Simulation summary

At the ωB97M-V//r2SCAN+rVV10 level, the etch step (*O)3Si(OH) + HF(g) + HF(g) → (*O)2SiF(OH) + *OH + HF(g) (HF breaking the Si-O back bond, with a second HF as the proton's relay) on amorphous SiO2 with 4.1 OH per nm² (at a site where one Si atom starts bonded to O at 1.60, O at 1.63, O at 1.64, O at 1.64 Å, 1.45 nm² cell) (remark: r2SCAN+rVV10 missed its lab check on barriers; one patch of a glass that a learned potential made; one site of one small amorphous model; the surface is metastable, as it has a lower form) shows a ΔE‡ relative to the adsorbed state of 1.09 eV, an ETS relative to the separated reactants of 0.17 eV and an ETS − E_products(ads) of 1.40 eV.
According to RPBE//r2SCAN+rVV10, the reaction NH3(g) → NH2* + H* (dissociative adsorption) at two neighbouring rebonded atoms at a step's foot (bare Si and bare Si) on rebonded SB steps on clean Si(001)-(2×1) (cell cross-section 4.73 nm² parallel to the surface) (remark: r2SCAN+rVV10 missed its lab check on barriers; its electronic state is in doubt; other bonds change too; the steps were kept buckled, though a level form with spins is lower in some methods) has a transition-state energy relative to the adsorbed state of 0.74 eV, a TS energy vs. separated reactants of -0.41 eV and an Ea,rev of 1.49 eV.
According to RPBE//r2SCAN+rVV10, the etch step (*Ge)(*GeH)(*Si)Si(OH) + HF(g) + H2O(g) → (*Ge)(*GeH)(*Si)SiF + H2O(g) + H2O(g) (HF replacing OH, with H2O as the proton's relay) on Si0.5Ge0.5(100) with coadsorbed OH (on every dimer Si) and H (on every dimer Ge) in an alternating-side pattern along the row (central Si, starting bonds to O/Si/Ge/Ge = 1.66/2.36/2.40/2.47 Å, dissociation of the 1.66 Å bond, 1.22 nm² per cell) (remark: r2SCAN+rVV10 missed its lab check on barriers; one random arrangement of the alloy; the saddle covers only part of the step) has an intrinsic activation barrier (referenced to the adsorbed reactants) of 0.80 eV, an ETS (relative to separated reactants) of 0.18 eV, a transition-state energy relative to the adsorbed products of 0.61 eV and a max(E_later − E_earlier) over all pairs of states on the reaction pathway, desorption included of 0.80 eV.
At the r2SCAN+rVV10 level, the etch step (*N)2(*NH)Si(SH) + H2O(g) → (*N)2Si(OH)(SH)···*NH2 (H2O adding across the Si-N back bond (to *NH)) on β-Si3N4(0001) with a mixed termination of 6.0 NH2 nm⁻² and 6.0 NH nm⁻² (computational cell spanning 1.50 nm² in the surface plane) (remark: this method missed its lab check on barriers) shows an intrinsic activation barrier (referenced to the adsorbed reactants) of 1.81 eV, an ETS (relative to separated reactants) of 1.36 eV and an Ea,rev of 0.67 eV.